- N_O in low-density a-InGaZnO4 (5.53 g/cm³), O position, pre-defect bond distances (Å): 1.83 (Ga), 1.98 (Zn), 2.16 (In), 2.49 (Zn), EC − EF = 0, ref. ½N2 and ½O2: HSE06 (relaxed in HSE06) (remark: a learned potential made the glass; not checked against measurements, and a related check on crystals missed; one site in one model) formation energy (charge +1) 6.05 eV, formation energy (charge 0) 4.55 eV, formation energy (charge -1) 3.77 eV
- Rh(CH3C(O)CHC(CH2)O)(C2H4)2 adsorbed on Rh(111) precovered with 15.9 Si per nm², 1.57 nm² cell: optB88-vdW//rev-vdW-DF2 (remark: the same calculation in rev-vdW-DF2 missed its lab check on clean surfaces) formation energy (against Rh(s), CH4(g), H2O(g) and H2(g)) 7.95 eV
- CCHOH adsorbed on Ru(0001): optB88-vdW//rev-vdW-DF2 (remark: the same calculation in rev-vdW-DF2 missed its lab check) formation energy (against CH4(g), H2O(g) and H2(g)) 1.89 eV
- Ti(CH3CH(CH3)OH)(CH3CH(CH3)O)2N adsorbed on N/Ti-terminated TiN(100): rev-vdW-DF2 (remark: this method missed its lab check) formation energy (against Ti(s), CH4(g), H2O(g), NH3(g) and H2(g)) 1.00 eV
- c-CH(O)CHCHCHCH/Mo(321): RPBE//rev-vdW-DF2 (remark: the same calculation in rev-vdW-DF2 missed its lab check) formation energy (against H2O(g), CH4(g) and H2(g)) 5.29 eV
- F on O's site in amorphous In-Ga-Zn oxide (In:Ga:Zn = 10:1:1), at an O site originally bonded to In at 2.11 Å, In at 2.18 Å, In at 2.20 Å, In at 2.44 Å, Fermi level at the conduction band minimum, against ½F2 and ½O2: DD-PBE0 (remark: a learned potential made the glass; not checked against measurements; one site in one model) formation energy (charge +1) -1.40 eV
- CH2CHCHC/Ir(111) adsorption system: RPBE//rev-vdW-DF2 (remark: the same calculation in rev-vdW-DF2 missed its lab check) formation energy (against CH4(g) and H2(g)) 4.61 eV